When Ag₂HgGeS₄ in I4̄2m, no. 121 is calculated with vdW-DF, the energy of formation is -0.4 eV per atom.

When NaMg₂InSe₄ in Aem2, no. 39 is calculated with GGA-PBEsol (remark: doubtful), the hole mass (harmonic mean over directions) is 1.851 m_e.

We ran r²SCAN on Ti₂NbCo₈Al in Fmmm, no. 69 (-1% biaxial strain in the (001) plane) and found that its density of states within about 0.4 eV of the Fermi level is 0.858 states/eV per atom, its energy relative to the unstrained cell is 2.622 meV/atom and its mean in-plane stress, positive in tension is -3.626 GPa.

When CrRh6Ag in P4/mmm is calculated with GGA-PBEsol, the bulk modulus is 257 GPa.